InGeSbS (No. 156)
functional: rev-vdW-DF2
remark: without LO-TO splitting
maximum zone-center phonon frequency (no LO-TO splitting): 251 1/cm

Y$_{2}$HfIn$_{3}$ (No. 123)
functional: PET-OMAD-S (machine-learned potential)
remark: without LO-TO splitting
maximum zone-center phonon frequency (no LO-TO splitting): 165 1/cm

MgAl$_{2}$Se$_{4}$ (No. 97)
functional: PBEsol
remark: without LO-TO splitting
maximum zone-center phonon frequency (no LO-TO splitting): 412 1/cm

HfZrZn (No. 194)
functional: PBEsol
remark: without LO-TO splitting
maximum zone-center phonon frequency (no LO-TO splitting): 185 1/cm

ScZr$_{4}$Mg (No. 65)
functional: r2SCAN
remark: without LO-TO splitting
maximum zone-center phonon frequency (no LO-TO splitting): 257 1/cm

Co4Ni4AsP3 (I4mm)
functional: PET-OMAD-S (machine-learned potential)
remark: without LO-TO splitting
maximum zone-center phonon frequency (no LO-TO splitting): 479 1/cm

BiGaO$_{3}$ (No. 54)
functional: r2SCAN+D3(BJ)-ATM
remark: without LO-TO splitting
maximum zone-center phonon frequency (no LO-TO splitting): 743 1/cm

ZnN$_{2}$F$_{2}$ (No. 12), at 1 GPa
functional: vdW-DF2
remark: without LO-TO splitting
maximum zone-center phonon frequency (no LO-TO splitting): 2420 1/cm

CaPd$_{2}$Sn (No. 166)
functional: BEEF-vdW
remark: without LO-TO splitting
maximum zone-center phonon frequency (no LO-TO splitting): 212 1/cm

CaRhN (No. 131)
functional: PET-OMAD-S (machine-learned potential)
remark: without LO-TO splitting
maximum zone-center phonon frequency (no LO-TO splitting): 811 1/cm

Ti$_{2}$MnB$_{2}$ (No. 65)
functional: SevenNet-0 (machine-learned potential)
remark: without LO-TO splitting
maximum zone-center phonon frequency (no LO-TO splitting): 820 1/cm

Cs2Li3At5 (C2/m), +3.6% biaxial strain in the (100) plane, other dimensions held
functional: r2SCAN
remark: without LO-TO splitting
maximum zone-center phonon frequency (no LO-TO splitting): 270 1/cm